DFT results

DFT (r2SCAN) predicts that PdPt₂Si₄ (R-3m, rhombohedral) (-0.8% (0001) biaxial strain) has a cell length a of 3.825 Å, a length of lattice vector c of 26.10 Å, a theoretical density of 9.172 g/cc, a mean nearest-neighbor separation of 2.474 Å, a minimum distance from Si to its nearest neighbors of 2.396 Å and a maximum first-shell bond length around silicon of 2.680 Å.
DFT (r2SCAN) predicts that HfTiRh₆ (P4/mmm, tetragonal) has a cell length a of 5.485 Å, a length of lattice vector c of 3.853 Å, a theoretical density of 12.09 g/cc, a mean nearest-neighbor separation of 2.702 Å, a minimum distance from Hf to its nearest neighbors of 2.742 Å and a maximum first-shell bond length around hafnium of 2.766 Å.
DFT (r2SCAN) gives Y₂ZnSnO₆ (C2/m, monoclinic) (external pressure of 5 GPa) a cell length a of 9.678 Å, a b of 5.467 Å, a length of lattice vector c of 5.442 Å, a theoretical density of 6.322 g/cc, a mean nearest-neighbor separation of 2.059 Å and a minimum distance from Y to its nearest neighbors of 2.181 Å.
hybrid DFT (HSE06) predicts that GaB₄As₃PSb (P1, triclinic) has a cell length a of 5.009 Å, a b of 6.085 Å, a length of lattice vector c of 6.098 Å, a theoretical density of 5.255 g/cc, a mean nearest-neighbor separation of 2.083 Å and a minimum distance from B to its nearest neighbors of 1.980 Å.
Experiment gives MnAl (Pm-3m) a = 2.98 Å (CsCl type). Experiment gives MnAl (τ (L1_0), P4/mmm) a density of 5.2 g/cm³. DFT-PBEsol predicts that MnAl (Pm-3m, cubic) has a cell length a of 2.915 Å, a theoretical density of 5.495 g/cc, a mean nearest-neighbor separation of 2.524 Å, a minimum distance from Al to its nearest neighbors of 2.524 Å and a maximum first-shell bond length around aluminum of 2.524 Å.
HSE06+D3 predicts that POF (P21) (+1.2% uniaxial strain along [001]) has a cell length a of 4.747 Å, a b of 4.408 Å, a length of lattice vector c of 5.065 Å, a theoretical density of 2.163 g/cc, a mean nearest-neighbor separation of 1.593 Å and a minimum distance from O to its nearest neighbors of 1.605 Å.
DFT (r2SCAN) gives AlGaTe₂ (P4/nmm, tetragonal) (-0.5% (001) biaxial strain) a cell length a of 4.120 Å, a length of lattice vector c of 11.74 Å, a theoretical density of 5.864 g/cc, a mean nearest-neighbor separation of 2.883 Å, a minimum distance from Al to its nearest neighbors of 2.852 Å and a maximum first-shell bond length around aluminum of 2.921 Å.
DFT (r2SCAN) predicts that KTi₂PbO₆ (C2/c, monoclinic) has a cell length a of 10.70 Å, a b of 10.11 Å, a length of lattice vector c of 6.118 Å, a theoretical density of 4.590 g/cc, a mean nearest-neighbor separation of 1.953 Å and a β (conventional cell) of 106.7 deg.
DFT (r2SCAN) gives SrTi₂HfO₆ (P4/mmm, tetragonal) (external pressure of 2 GPa) a cell length a of 3.866 Å, a length of lattice vector c of 7.627 Å, a theoretical density of 6.670 g/cc, a mean nearest-neighbor separation of 2.056 Å, a minimum distance from Sr to its nearest neighbors of 2.734 Å and a maximum first-shell bond length around strontium of 2.896 Å.
Experimentally, Nb3Sn (Pm-3n) has a = 5.281 Å (beta-tungsten type, single crystal, cubic phase, above 43 K transformation, x-ray diffraction) and a density of 8.92 g/cm³. DFT (r2SCAN) gives A15 Nb₃Sn (Pm-3n, cubic) a cell length a of 5.303 Å, a theoretical density of 8.853 g/cc and a mean nearest-neighbor separation of 2.730 Å.
DFT (r2SCAN) gives InAuAs₂ (C2/m, monoclinic) (+0.8% (001) biaxial strain) a cell length a of 11.67 Å, a b of 3.715 Å, a length of lattice vector c of 4.364 Å, a theoretical density of 8.497 g/cc, a mean nearest-neighbor separation of 2.598 Å and a minimum distance from As to its nearest neighbors of 2.489 Å.
DFT (r2SCAN) predicts that Ag3AlGa2S6 (P31c) has a cell length a of 6.149 Å, a length of lattice vector c of 13.68 Å, a theoretical density of 5.059 g/cc, a mean nearest-neighbor separation of 2.419 Å, a minimum distance from Ag to its nearest neighbors of 2.422 Å and a maximum first-shell bond length around silver of 2.727 Å.
DFT-PBEsol predicts that Ag₂GaBSe₄ (I-4, tetragonal) has a cell length a of 5.776 Å, a length of lattice vector c of 10.30 Å, a theoretical density of 5.914 g/cc and a mean nearest-neighbor separation of 2.251 Å.
hybrid DFT (HSE06) predicts that YCuSnS3 (P21/m) has a cell length a of 4.022 Å, a b of 10.25 Å, a length of lattice vector c of 6.705 Å, a theoretical density of 4.597 g/cc, a mean nearest-neighbor separation of 2.465 Å and a β (conventional cell) of 106.2 deg.
HSE06+D3 gives Ga₄SeS₃ (P1, triclinic) a cell length a of 3.636 Å, a b of 6.294 Å, a length of lattice vector c of 8.252 Å, a theoretical density of 4.128 g/cc and a mean nearest-neighbor separation of 2.348 Å.
DFT-PBEsol predicts that LaCeNi₂Bi₂ (P-4m2, tetragonal) has a cell length a of 4.642 Å, a length of lattice vector c of 6.562 Å, a theoretical density of 9.563 g/cc and a mean nearest-neighbor separation of 2.826 Å.
As measured, SiC (α (hexagonal), P63mc) has a density of 3.217 g/cm³. DFT (r2SCAN) gives SiC (P-4m2, tetragonal) a cell length a of 2.920 Å, a length of lattice vector c of 9.911 Å, a theoretical density of 3.152 g/cc and a mean nearest-neighbor separation of 1.799 Å.
In experiments on Kr (solid, Fm-3m), the density is 3.09 g/cm³ (solidified gas). r2SCAN+D3(BJ) gives hexagonal close-packed Kr a cell length a of 4.026 Å, a length of lattice vector c of 6.576 Å, a theoretical density of 3.015 g/cc and a mean nearest-neighbor separation of 4.026 Å.
DFT (r2SCAN) gives Nb₃Sb₂ (R-3m, rhombohedral) a cell length a of 5.850 Å, a length of lattice vector c of 21.67 Å, a theoretical density of 8.104 g/cc, a mean nearest-neighbor separation of 2.874 Å, a minimum distance from Sb to its nearest neighbors of 2.878 Å and a maximum first-shell bond length around antimony of 3.001 Å.
DFT (r2SCAN) gives Ni7PtSn8 (P-3m1) (-2.25% uniaxial strain along [1-100]) a cell length a of 7.833 Å, a length of lattice vector c of 5.131 Å, a theoretical density of 9.318 g/cc, a mean nearest-neighbor separation of 2.569 Å, a minimum distance from Ni to its nearest neighbors of 2.560 Å and a maximum first-shell bond length around nickel of 2.662 Å.
HSE06+D3 gives SiH₄ (I-43m, cubic) (remark: doubtful: two programs disagree under rVV10) a cell length a of 5.202 Å.
Experiment gives unstrained Na2UF8 (I4/mmm) a = 5.27, c = 11.2 Å (single crystal, X-ray diffraction). hybrid DFT (HSE06) predicts that Na2UF8 (I4/mmm) (+1.2% biaxial strain in the (001) plane) has a cell length a of 5.676 Å, a length of lattice vector c of 10.44 Å, a theoretical density of 4.304 g/cc, a mean nearest-neighbor separation of 2.168 Å, a minimum distance from F to its nearest neighbors of 2.104 Å and a maximum first-shell bond length around fluorine of 2.104 Å.
DFT (r2SCAN) predicts that BaRu₂Ga₅ (Immm, orthorhombic) has a cell length a of 4.296 Å, a b of 7.120 Å, a length of lattice vector c of 10.97 Å, a theoretical density of 6.812 g/cc, a mean nearest-neighbor separation of 2.571 Å and a minimum distance from Ga to its nearest neighbors of 2.355 Å.
Experimentally, unstrained La2Zr2O7 (pyrochlore, Fd-3m) has a density of 6.05 g/cm³ (ceramic, theoretical X-ray density, XRD lattice constant). hybrid DFT (HSE06) gives La₂Zr₂O₇ (C2/m, monoclinic) (+1.5% (001) biaxial strain) a cell length a of 7.234 Å, a b of 10.23 Å, a length of lattice vector c of 5.555 Å, a theoretical density of 4.714 g/cc, a mean nearest-neighbor separation of 2.057 Å and a minimum distance from O to its nearest neighbors of 1.975 Å.